Si dangling bond back-bonded to three C atoms near the SiO₂/4H-SiC(11-20) interface, 0.8 Å into the 4H-SiC from interface 2, total charge +1, reaction: Si-H + H on an anion → bare Si + H2; HSE06 hybrid DFT (remark: one path at one site in one model; the H2 is bound to the site; this method missed its lab check); energy of the initial state relative to the neutral dangling bond alone, H2 in the gas and a hole at the valence edge of 4H-SiC -2.30 eV; energy of the transition state relative to the neutral dangling bond alone, H2 in the gas and a hole at the valence edge of 4H-SiC -1.28 eV; energy of the final state relative to the neutral dangling bond alone, H2 in the gas and a hole at the valence edge of 4H-SiC -1.42 eV
Si dangling bond back-bonded to three C atoms near the Al₂O₃/4H-SiC(0001) interface, 0.8 Å into the 4H-SiC from interface 1, the Si face, (0001), of 4H-SiC against Al2O3, total charge +1, reaction: Si-H + H on an anion → bare Si + H2; HSE06 hybrid DFT (remark: one path at one site in one model; this method missed its lab check); energy of the initial state relative to the neutral dangling bond alone, H2 in the gas and a hole at the valence edge of 4H-SiC -3.36 eV; energy of the transition state relative to the neutral dangling bond alone, H2 in the gas and a hole at the valence edge of 4H-SiC -1.70 eV; energy of the final state relative to the neutral dangling bond alone, H2 in the gas and a hole at the valence edge of 4H-SiC -1.74 eV